SiMe3(NEt2) adsorbed on W(110), with half a layer of O in threefold hollows (2×1), intact molecule, surface coverage 0.88 nm^-2 by r2SCAN+rVV10 -> net Bader charge on the adsorbate 0.13 e, work function change on adsorption -0.81 eV
CCCHCHCC* → CHCHCC* + C2* on Mo(111) by harmonic transition-state theory on optB88-vdW//rev-vdW-DF2 (remark: the same calculation in rev-vdW-DF2 missed its lab check on barriers) -> log10 of the forward rate constant in s⁻¹ (200 °C) -0.3, log10 of the forward rate constant in s⁻¹ (300 °C) 2.0, log10 of the forward rate constant in s⁻¹ (400 °C) 3.7, log10 of the backward rate constant in s⁻¹ (300 °C, per site at unit coverages) 1.2
amorphous HfO2 with 6.7 OH per nm², F atom (bonded to B; accepting an H bond from O; one of 2 alike) of intact adsorbed BF3, coverage 0.84 per nm² by r2SCAN ΔSCF on r2SCAN+rVV10 geometries (remark: not checked against measurements; one small patch, and a learned potential made the glass; a bond of the surface opens) -> core-level F 1s binding-energy shift (relative to F bonded to B in gaseous BF3) -3.96 eV, initial-state part of the F 1s shift (relative to F bonded to B in gaseous BF3) -2.24 eV, final-state (screening) part of the F 1s shift (relative to F bonded to B in gaseous BF3) -1.72 eV
monoclinic Ga2O3, Fe dopant on a Ga site, 6-coordinate Ga site, mean Ga–O bond length 2.00 Å, spin-only moments 4 μB (charge +1) and 5 μB (charge 0) by DFT-HSE06 (remark: the spin is unsure; such values missed their lab check) -> effective phonon energy (charge +1, along the +1/0 configuration coordinate) 38 meV, relaxation energy (charge 0, from the geometry of charge +1) 1.18 eV, Huang Rhys factor (charge 0, from the geometry of charge +1) 26, effective phonon energy (charge 0, along the +1/0 configuration coordinate) 40 meV, emission width at 0 K (electron capture at charge +1) 0.60 eV
monolayer MoS2, after replacing 5.7 S per nm² by F, 1.40 nm² cell by HSE06//r2SCAN+rVV10 (remark: a rebuilt layer, which a real surface needn't reach) -> shift of the vacuum level from the unmodified surface (against the potential deep in the slab) -0.24 eV
the aqueous cleavage of the Si-O bond of Si(C3H7)(OH)2-OSiH3 (a cluster model of a low-k film or a silane's monolayer) by HF with H3O⁺, 3 further explicit waters, etchant at 1 mol/L, its parts already together, associative path by ωB97M-V/C-PCM//B3LYP-D4 (remark: this method missed its lab check; in ωB97M-V/SMD it lies below a neighboring minimum, so is no barrier from that side) -> Gibbs energy of the third transition state relative to the separated reactants (Si-O breaks, 25 °C) 46.9 kJ/mol
CoAl(001)/KNbO3(001)/CoAl(001) capacitor (P4mm film, Co-terminated electrodes) under short-circuit boundary conditions, t_FE = 17 cation layers, KO-terminated, CoAl (CsCl type) strained to the FE lattice, sharp interfaces, single domain by PBEsol with a finer k-mesh on r2SCAN+rVV10 geometries (remark: the same calculation in HSE06 missed its lab check; sensitive to spin; carriers spilled into the film in r2SCAN+rVV10, so barriers and fields reflect a pinned band edge, not the interface) -> electron barrier (interface that the polarization points away from) 0.48 eV, electron barrier (interface that the polarization points toward) -0.09 eV, hole barrier (interface that the polarization points away from) 1.07 eV, hole barrier (interface that the polarization points toward) 1.63 eV
interstitial N in a stack of amorphous HfO2 and amorphous SiO2 between TiN(001) electrodes with 1.7 more O per nm², 2.1 Å from the electrode's outer plane at interface 1 (with the amorphous HfO2), 8.6×10¹³ per cm² by DFT-r2SCAN (remark: one site in one model; the defect moves or rebonds away from this site; includes a wider rearrangement of the stack; not checked against measurements) -> formation energy at the electrode's Fermi level (against N2 molecules) -1.44 eV
polar orthorhombic (Pca21) Hf0.5Zr0.5O2 with Sn on 6.25% of the cation sites and uncompensated vacancies on 1.56% of the O sites, stress-free, one quasi-random Hf15Zr15Sn2O63 cell by r2SCAN+rVV10 -> mean Born effective charge of Sn 4.03 e, mean Born effective charge of Hf 5.26 e, mean Born effective charge of Zr 5.33 e, mean Born effective charge of O -2.65 e
gas-phase reaction [Cu(Me-amd)]2 → 2 Cu(Me-amd), Me-amd: N,N'-dimethylacetamidinato by r2SCAN-D4//PBE0-D3(BJ) (remark: not checked against measurements) -> dissociation enthalpy at 298 K 461.8 kJ/mol
amorphous InGaZnO4 with a low mass density of 4.75 g cm⁻³, O atom (bonded to 2 In and 1 Zn; 3.09 Å from the defect) at an O vacancy holding one H (charge -1; as H on metal; the missing O was bonded to 2 In and 1 Ga; nearest metals Ga at 1.9 Å, In at 2.0 Å, In at 3.1 Å, Zn at 3.1 Å and In at 3.8 Å) by DFT-r2SCAN (remark: not checked against measurements; a learned potential made the glass; it may ionize in a larger cell; metals trap two of the electrons, and in HSE06 such forms are almost never as stable as charge +1; without the cell's charged background, about 0.2 eV higher per unit of positive charge; with the core hole its sign may differ) -> initial-state O 1s binding-energy shift (relative to its element's mean in the defect-free film) -0.08 eV, initial-state O 1s binding-energy shift (relative to the same atom without the defect) 0.21 eV
reaction Mo((CH3)3CN)(N(CH3)2)* → Mo(N(CH3)2)* + (CH3)3CN* on Si-terminated tetragonal MoSi2(112) by rev-vdW-DF2 (remark: this method missed its lab check; an earlier saddle may be higher; the saddle is mainly another motion than the bond's breaking) -> activation barrier from the adsorbed reactant 1.37 eV
neutral hydrolysis of the Hf–N bond of Hf(OH)3-NH2 (a model cluster for the oxidized hafnium nitride surface) in water, hydrolytic cleavage in neat water with 3 additional explicit waters by LC-ωPBE-D3(BJ)/SMD//B3LYP-D4 (remark: this method missed its lab check; the metal has fewer neighbors than in many solids, so may react far more easily than its film; the metal may hold too few waters; ωB97M-V's barriers on metals are below measured ones) -> Gibbs energy barrier at 25 °C (largest rise from the reactants or any minimum reached first) 57.7 kJ/mol, log10 of the Eyring rate per bond in s⁻¹ (25 °C, in pure water) 2.7
gas-phase dissociation SiF(OMe)3 → SiF(OMe)2 + OCH3 by r2SCAN-D4//ωB97X-D3(BJ) (remark: not checked against measurements) -> bond dissociation energy at 0 K 4.98 eV
gaseous Ru(CO)4(NH3), name: amminetetracarbonylruthenium by ωB97X-D3(BJ) -> largest C-Ru-N angle 180 degrees
polar orthorhombic Hf0.5Zr0.5O2 (space group 29) with cation-site Sc at 6.25% and compensating O vacancies on 1.56% of the O sublattice, (001) film, -3% biaxial strain, Hf15Zr15Sc2O63 SQS cell, single domain, axis 1 = long axis, axis 3 ∥ P (fluorite reference) by r2SCAN+rVV10 (remark: not checked against measurements; functionals disagree widely) -> piezoelectric constant d33,f of a clamped film (along its normal) -0.79 pm/V